formula, case, functional, remark, work function of the uncoated surface [eV]
Ti(0001) (clean surface), "ordered monolayer of the thiol C10H5F17S (R-SH → RS* + ½ H2, R = 1H,1H,2H,2H-perfluorodecyl), 2.69 molecules per nm², 1 per cell", optB88-vdW on rev-vdW-DF2 geometries, not checked against measurements; r2SCAN+rVV10's magnetism here may be an artefact; noisy by about 0.05 eV, 4.58